Q: What does HSE give for La on Hf's site next to Sc on Hf's site in monoclinic HfO2 [P21/c] (charge -1, spin 1/2, about C1 symmetry, nucleus: Hf with 7 O at 2.02 to 2.30 Å, 3.82 Å from the atom with the most spin) (remark: this charge is never the stable one)?
A: The net spin on the atom (in its Voronoi cell) is 0.003 electrons, the net p spin on the atom (in its PAW sphere) is 0.001 electrons and the net d spin on the atom (in its PAW sphere) is 0.002 electrons.